Simulation summary

## HfN (Fm-3m), dissolved Ta, rich limits set by the pure elements or spontaneous vacancies, ignoring other compounds
RPBE on r2SCAN geometries results
remark: the same calculation in r2SCAN missed its lab check
activation energy for Hf-vacancy-mediated diffusion at equilibrium under Hf-rich conditions, referenced to the most stable site: 5.01 eV
activation energy for Hf-vacancy-mediated diffusion at equilibrium under N-rich conditions, referenced to the most stable site: 4.24 eV